Simulation summary

- tetragonal LiNiAl2 [No. 123]: r²SCAN magnetic moment 0.00 μB/atom
- tetragonal Ba2CuMgO2TeF [No. 129]: HSE06+D3 computed band gap 2.11 eV
- monoclinic ordered Sb2Te1.5Se1.5 [No. 8], (40-1) surface: r²SCAN+rVV10 surface energy 0.31 J/m2
- monoclinic Ba5Bi2Te2 [No. 14]: HSE06 computed band gap 1.44 eV
- Hf3N4 [I4/mmm]: r²SCAN bulk modulus 239 GPa [experiment: Hf3N4 (cubic (c-Hf3N4), I-43d): bulk modulus = 227 GPa]
- hexagonal AcTeF [No. 194]: r²SCAN magnetic moment 0.00 μB/atom
- orthorhombic K2Pt3S4 [No. 69]: r²SCAN bulk modulus 30 GPa
- tetragonal Ta4Re4C [No. 123]: r²SCAN computed band gap 0.00 eV
- monoclinic TeO3 (tellurium trioxide) [No. 11]: r²SCAN+rVV10 density 5.83 g/cm³, energy above competing phases 35 meV/atom, cohesive energy 3.73 eV/atom [experiment: TeO3 (R-3c): density = 5.07 g/cm³]
- rhombohedral KLa3Te4 [No. 166]: r²SCAN bulk modulus 37 GPa
- monoclinic Ca2PaN3 [No. 15], (131) surface: r²SCAN surface energy 0.89 J/m2
- tetragonal Ir2ReO6 [No. 136], (110) surface: r²SCAN surface energy 1.52 J/m2
- triclinic Pt10As3Te17 [No. 2], (001) surface: RPBE adsorption energy of H by RPBE -0.09 eV
- trigonal BaZr2N3 [No. 164], face: (0 1 2): r²SCAN surface energy of the lowest termination of (012) 0.99 J/m², work function of the lowest termination of (012) 1.61 eV
- cubic Ba4Pt6O19 [No. 197], (310) surface: r²SCAN surface energy 1.27 J/m2
- L10-ordered MnIr: r²SCAN, from the Fermi surface mean plasma frequency 5.13 eV